DFT results

Formula & Space group & Functional & Remark & Energy of formation [eV per atom] \\
\hline
Ca3PbSe4 & I4/mmm, No. 139 & revTPSS & doubtful: it includes the strain energy of another functional's geometry & -1.75 \\